Computed values

| compound | symmetry | system | method | remark | result |
|---|---|---|---|---|---|
| amorphous In-Ga oxide (In:Ga = 1:5) | - | In atom (bonded to 5 O; 3.07 Å from the defect) at interstitial H (charge -1; as a hydroxyl; nearest metals Ga at 2.5 Å, In at 2.7 Å, Ga at 2.7 Å, Ga at 2.9 Å and Ga at 2.9 Å) | HSE06 on r2SCAN geometries | such values missed their lab check, which had only other elements; a learned potential made the glass; metals trap two of the electrons, and in HSE06 such forms are almost never as stable as charge +1; the sign means little, as η is near 1 | nuclear quadrupole interaction constant C_Q(¹¹⁵In) 249 MHz |
| surface reaction SiHI$_{2}$(a) → SiHI(a) + I(a) on the Si termination of HfSi(210) (unit cell axes b < c < a) | - | - | optB88-vdW//rev-vdW-DF2 | the same calculation in rev-vdW-DF2 missed its lab check; an adsorbate has partly split | E$_{TS}$ − E$_{IS}$, with the adsorbed reactant as initial state 0.12 eV |
| Al$_{3}$Os$_{2}$ | I4/mmm, tetragonal | freestanding NW (wire axis ∥ [100], D = 0.63 nm), 7 atoms per unit cell, composition Al$_{4}$Os$_{3}$, T = 300 K, transport along the wire axis | PBEsol on rescaled r2SCAN geometries | not checked against measurements; functionals differ widely on its moments | ballistic conductance 4.32 G₀; ballistic conductance per unit area 1.09 ×10¹⁵ S/m²; area-normalized ballistic conductance relative to bulk 1.95; σ/σ$_{bulk}$ (same constant τ) 0.982; majority-spin fraction of the ballistic conductance 47 % |
| gaseous RuO2F | - | name: fluorodioxoruthenium | binary-encounter-Bethe (BEB) theory on G0W0 levels//ωB97X-D3(BJ) | not checked against measurements | ⟨σ$_{ion}$ v⟩ for Maxwellian electrons at kT_e = 2 eV 9e-17 m³/s; ⟨σ$_{ion}$ v⟩ for Maxwellian electrons at kT_e = 3 eV 9.4e-16 m³/s; ⟨σ$_{ion}$ v⟩ for Maxwellian electrons at kT_e = 5 eV 7.6e-15 m³/s; ⟨σ$_{ion}$ v⟩ for Maxwellian electrons at kT_e = 10 eV 4.7e-14 m³/s |
| outward diffusion of B at the Si/Ti-terminated Ti5Si3(0001) surface | - | 2.1 B atoms/nm², from its most stable site up to 2.15 Å deep to that on the surface | RPBE on rescaled rev-vdW-DF2 geometries | not checked against measurements | overall classical barrier height (ZPE excluded) 2.28 eV |
| *HCHO → *HCO + *H on CH$_{2}$CHCH$_{2}$*-precovered Ru(0001), 2.9 CH$_{2}$CHCH$_{2}$* nm⁻² | - | slab area 1.02 × 10⁻¹⁴ cm² per cell | harmonic transition-state theory on r2SCAN+rVV10//rev-vdW-DF2 | the same calculation in rev-vdW-DF2 missed its lab check on clean surfaces' barriers | log10 of the rate constant of the forward reaction in s⁻¹ at 200 °C 12.3; log10 of the rate constant of the forward reaction in s⁻¹ at 300 °C 12.4; log10 of the rate constant of the forward reaction in s⁻¹ at 400 °C 12.6 |
| Bi adatom on Al(100) | - | - | DFT (PBEsol) | the same calculation in r2SCAN+rVV10 missed its lab check on barriers | hopping diffusion barrier E$_{hop}$ along the lowest-barrier direction 0.606 eV |
| elementary step NiI$_{2}$* + * → NiI* + I* on NiAl(100) with Al termination | - | - | harmonic transition-state theory on r2SCAN+rVV10//rev-vdW-DF2 | the same calculation in rev-vdW-DF2 missed its lab check on barriers | log10 of the rate constant of the forward reaction in s⁻¹ at 200 °C 11.6; log10 of the rate constant of the forward reaction in s⁻¹ at 300 °C 11.7; log10 of the rate constant of the forward reaction in s⁻¹ at 400 °C 11.8; 300 °C reverse rate constant per site at unit coverages, log10(k/s⁻¹) 10.6 |
| zinc selenide | - | gold atom occupying a zinc lattice site, net magnetization 2 μB (q = +1), 1 μB (q = 0) | r2SCAN meta-GGA | from an extrapolated curve; such barriers missed their lab check, and real ones can be far lower | activation barrier for capture of a hole at charge 0, Marcus model 0.01 eV |
| WS$_{2}$ (2H, freestanding monolayer, 4% biaxial tension) with F in place of one S atom | - | - | HSE06 hybrid DFT | such values missed their lab check | (+/0) defect level above the top of the valence band 0.48 eV; (+/0) defect level below the bottom of the conduction band 0.90 eV; position of the +1/0 defect transition level relative to E$_{vac}$ -5.41 eV |
| TiI4* → TiI3* + I* on the Al-terminated Al3Ti(110) surface with 3.6 CH3CH(CH2)CH3/nm² preadsorbed | - | 1.4 nm² cell | r2SCAN+rVV10//rev-vdW-DF2 | the same calculation in rev-vdW-DF2 missed its lab check on clean surfaces' barriers; any barrier to entering the layer is left out | apparent activation energy relative to the gas-phase reactant -0.12 eV |
| amorphous oxide of In and Ga in the atomic ratio 2:1 | - | O atom (bonded to 3 In and 1 Ga at 2.00 to 2.22 Å), melt-quench model no. 5, without defects | r2SCAN meta-GGA | such values missed their lab check; a learned potential made the glass | ¹⁷O QCC (C_Q) -2.06 MHz; EFG tensor asymmetry 0.21 |
| a-In–Ga–Zn–O with cation ratio In:Ga:Zn = 3:2:1 | - | O atom (bonded to 3 Ga; 3.52 Å from the defect) at an O vacancy holding two H (charge +2; as one H on metal and a hydroxyl; the missing O was bonded to 1 In, 1 Ga and 1 Zn; nearest metals Zn at 1.9 Å, Ga at 1.9 Å, In at 2.3 Å, Ga at 3.3 Å and In at 3.7 Å) | LAK on r2SCAN geometries | such values missed their lab check; a learned potential made the glass | ¹⁷O QCC (C_Q) 5.57 MHz |
| elementary step *SiF$_{2}$I$_{2}$ → *SiF$_{2}$I + *I on the Si/Ti-terminated (131) facet of TiSi$_{2}$ (C54 structure, a < b < c) | - | - | harmonic transition-state theory on optB88-vdW//rev-vdW-DF2 | the same calculation in rev-vdW-DF2 missed its lab check on barriers; it probably has a faster way to split; no saddle, as the path falls straight to the products; a reactant or product has no intact minimum | 300 °C reverse rate constant per site at unit coverages, log10(k/s⁻¹) 1.7 |
| hafnium | P6$_{3}$/mmc, hexagonal | pure shear stress on the (0001) plane in the [2$\bar{1}$$\bar{1}$0] direction | r2SCAN meta-GGA | - | stored elastic energy under 1.4% shear deformation 0.8 meV/atom; stored elastic energy under 3.5% shear deformation 5.3 meV/atom; stored elastic energy under 7% shear deformation 20.7 meV/atom; stored elastic energy under 10.5% shear deformation 44.6 meV/atom; stored elastic energy under 14% shear deformation 74.2 meV/atom; stored elastic energy under 17.5% shear deformation 106.8 meV/atom |
| monoclinic HfO2 | P21/c | Ti on Hf's site next to interstitial Li, net spin 1 μB at charge 0 and 2 μB at charge -1 | r2SCAN meta-GGA | from an extrapolated curve; such barriers missed their lab check, and real ones can be far lower | classical electron capture barrier at charge 0 from the configuration coordinate diagram 0.01 eV; Marcus barrier for electron capture in charge state 0 0.01 eV |
| amorphous oxide of In and Zn in the atomic ratio 1:5 | - | O atom (bonded to 2 In and 2 Zn; 3.45 Å from the defect) at an O vacancy holding one H (charge +1; as H on metal; the missing O was bonded to 4 Zn; nearest metals Zn at 1.9 Å, Zn at 1.9 Å, Zn at 2.1 Å, Zn at 2.6 Å and Zn at 3.2 Å) | r2SCAN meta-GGA | not checked against measurements; a learned potential made the glass; without the cell's charged background, about 0.2 eV higher per unit of positive charge; with the core hole its sign may differ | initial-state O 1s binding energy relative to the average for oxygen in the defect-free film 0.78 eV; O 1s BE shift (initial state only, same atom, defective minus pristine) 0.12 eV |
| Al$_{3}$Ni$_{2}$ | P$\bar{3}$m1, trigonal | freestanding NW (wire axis ∥ [2$\bar{1}$$\bar{1}$0], D = 0.85 nm), 17 atoms per unit cell, composition Al$_{10}$Ni$_{7}$ | RPBE on rescaled r2SCAN geometries | not checked against measurements | energy per atom relative to the bulk crystal at 0 K (excess atoms referenced to Ni metal) 0.731 eV atom⁻¹; excess energy per unit nominal surface area at 0 K with metallic nickel as the reference for surplus atoms 1.79 J m⁻² |
| clean TiN(100) slab | - | Cl atom (bonded to Ti of the surface; one of 2 alike) of intact adsorbed GaCl3, surface coverage 0.86 nm⁻² | r2SCAN+rVV10 | partly dissociated, with a bond stretched by over 18%; at best metastable, as a reacted form is lower | interatomic distance of the Cl-Ti bond (adsorbate to substrate) 2.45 Å; vertical offset Δz from the highest non-H atom of the pre-adsorption surface 2.4 Å |
| amorphous oxide of In and Zn in the atomic ratio 1:3 | - | O atom (bonded to 1 In and 3 Zn; 3.63 Å from the defect) at an O vacancy (charge +2; the missing O was bonded to 1 In and 3 Zn; nearest metals Zn at 2.1 Å, Zn at 2.1 Å, In at 2.5 Å, Zn at 2.8 Å and In at 3.3 Å) | r2SCAN meta-GGA | such values missed their lab check; a learned potential made the glass | ¹⁷O QCC (C_Q) -2.69 MHz; EFG tensor asymmetry 0.48 |
| Si substituting for Al at the coincidence interface of Al3Sc(111) with Si-terminated 3C-SiC(111) | - | 1 solute per 1.16 nm², 4:13 surface unit cell match, twist angle 13.9°, SiC strain 4.1% and 4.1% | RPBE | the same calculation in r2SCAN missed its lab check; an idealized interface, with no sites tried inside the SiC; the conductor would break within itself first; includes a transfer of charge that parted faces wouldn't have | Rice-Wang strengthening energy per solute atom (positive = strengthening, negative = embrittling), solute remaining on the SiC surface 0.25 eV |
| gas-phase reaction SiCl$_{2}$I$_{2}$ + HI → SiClI$_{3}$ + HCl | - | - | r2SCAN-D4//ωB97X-D3(BJ) | - | reaction enthalpy ΔH$_{r}$ (298 K) 16.9 kJ mol⁻¹ |
| bare Ni(111) | - | ordered monolayer of the phosphonic acid C10H6F17O3P (R-PO(OH)2 → RPO3H* + ½ H2, R = 1H,1H,2H,2H-perfluorodecyl), 2.75 molecules per nm², 1 per cell | r2SCAN+rVV10 on rev-vdW-DF2 geometries | not checked against measurements; uncertain by about 0.2 μB | change in spin moment of the ferromagnetic slab upon adsorption 0.3 μB per molecule |
| tin interstitial in amorphous La$_{2}$O$_{3}$ | - | +2 charge state, average over supercells | r2SCAN meta-GGA | a learned potential made the glass | Bader charge of Sn at the start of migration 1.23 e; M$_{tot}$ at the migration IS 0.0 Bohr magnetons; first-neighbor distance of Sn at the starting point of the migration path 2.04 Å; strain energy of the glass in the initial state of migration 1.66 eV |
| aluminum nitride | P6$_{3}$mc, hexagonal | substitutional As on the N site at a pure-screw threading dislocation (b = c), [0001] Burgers vector, [0001] line, energetically preferred core among those found, defect–defect distance along the line 10.0 Å | r2SCAN meta-GGA | this method missed its lab check in Si; the core shifts or is rebuilt, so it depends on the defects' spacing | binding energy to the dislocation (positive = attractive) at a Fermi level 1.18 eV above the VBM 6.28 eV; binding energy to the dislocation (positive = attractive) at a Fermi level 3.33 eV above the VBM 5.24 eV |
| bare anatase TiO2(101) | - | ordered monolayer of the carboxylic acid C8H8O2 (R-COOH → RCOO* + H*, R = benzyl, H* on a surface anion) | BEEF-vdW on rev-vdW-DF2 geometries | not checked against measurements; a small difference, which magnifies errors | energy change per molecule added on taking the packing density from 2.58 to 3.45 per nm² (negative if energy is released) -1.0 eV; energy change per molecule added on taking the packing density from 3.45 to 5.17 per nm² (negative if energy is released) 0.0 eV |
| gas-phase protonolysis VOCl$_{3}$ + (CH$_{3}$)$_{3}$CNH$_{2}$ → VO((CH$_{3}$)$_{3}$CNH)Cl$_{2}$ + HCl | - | - | PBE0-D3(BJ)//ωB97X-D3(BJ) | the same calculation in ωB97M-V missed its lab check on activation energies | ΔH‡(298 K) relative to separated reactants on the singlet surface 32.5 kJ mol⁻¹ |
| elementary step SiCl$_{3}$OC(CH$_{3}$)(CHC(CH$_{3}$)(O))* → acac* + SiCl$_{3}$* over the Co/Si-terminated CoSi$_{2}$(110) slab | - | acac: acetylacetonate | optB88-vdW//rev-vdW-DF2 | not checked against measurements; a lower, chelated state may have been missed | energy of reaction with all species adsorbed separately -0.53 eV |
| gaseous LaH(NEtMe)2 | - | name: bis(ethylmethylamido)hydridolanthanum | ωB97M-V//ωB97X-D3(BJ) | not checked against measurements | ionization energy without geometry relaxation 7.48 eV; adiabatic IE 6.75 eV; VEA 0.16 eV; AEA 0.32 eV; first VDE of the corresponding monoanion 0.48 eV |
| β-Si3N4(0001) with 6.0 NH2 and 6.0 NH per nm² | - | band of the symmetric N-H stretch of NH2 bonded to Si (one mode per cell) at the reacting site after the step Ru(dmbd)(CO)3 → Ru(dmbd)(CO)2* + CO (dmbd = 2,3-dimethylbutadiene), 1.5 nm² cell | rev-vdW-DF2 | the product may have lower forms | ⟨d⟩ of the stretching bonds 1.024 Å |
| α-cristobalite SiO2(101) with 4.9 single silanols per nm² | - | band of the bend of OH bonded to Si (the higher in wavenumber of 2 such; one mode per cell) at the reacting site before the step O-Ru(C5H5)* + HCOOH → O-Ru(O2CH)* + CpH (earlier: RuCp2 binds at O-H and loses Cp as CpH), 1.6 nm² cell | rev-vdW-DF2 | not checked against measurements | infrared band strength per cell for out-of-plane polarisation 34 km/mol |
| diamond cubic Si | Fd-3m | Bi on Si's site next to interstitial N, charge +1, spin 1/2, about Cs symmetry, nucleus: Si with 1 N at 1.73 Å and 3 Si at 2.30 to 2.56 Å, with the most spin | DD-PBE0 on HSE06 geometries | sensitive to the k-mesh; the isotropic part lacks core polarization | ²⁹Si isotropic hyperfine coupling constant -88.2 MHz; anisotropic HF interaction constant b for ²⁹Si (defined by A∥ = a + 2b) -35.6 MHz |